Simulation summary

LAK on r2SCAN geometries predicts that an O atom (bonded to 3 Ga; 2.37 Å from the defect) at interstitial H (charge -1; as a hydroxyl; nearest metals Zn at 2.2 Å, Zn at 2.5 Å, Ga at 2.5 Å, Ga at 2.7 Å and Ga at 2.7 Å) in amorphous gallium zinc oxide with an atomic Ga:Zn ratio of 2:1 (remark: such values missed their lab check; a learned potential made the glass; the structure isn't a minimum in HSE06; metals trap two of the electrons; includes a lasting rearrangement of the glass) has a ¹⁷O C_Q of 4.91 MHz. HSE06 predicts that a pair made of a substitutional nitrogen atom and a substitutional tin atom (NSi–SnSi) in diamond cubic silicon (No. 227) (net magnetization 1 μB (q = 0), 0 μB (q = -1)) (remark: such values missed their lab check) has an emission FWHM at 0 K for hole capture in charge state -1 of 0.19 eV.